Computed values

The (110) surface of TaRu5Si4 (space group P4/mmm) (8.2 Å film) was studied in vdW-DF-C09, where its computed E$_{gap}$ equals 0.00 eV.